Q: What does r²SCAN+rVV10 give for monoclinic NaSr₂AcS₄ (P2/m)?
A: The ΔE_hull is 21 meV atom⁻¹, the atomisation energy per atom is 4.92 eV atom⁻¹, the crystal density is 4.24 g/cm³ and the ΔEf with SOC is -2.278 eV atom⁻¹.

Task: estimate the r²SCAN+rVV10 result for C16H12CdN6O4 (C2/c).
Answer: N–H nearest-neighbor distance 1.03 Å, C–H nearest-neighbor distance 1.08 Å, C–O nearest-neighbor distance 1.25 Å, C–N nearest-neighbor distance 1.31 Å, first-neighbor distance r(C–C) 1.38 Å and Cd–O nearest-neighbor distance 2.26 Å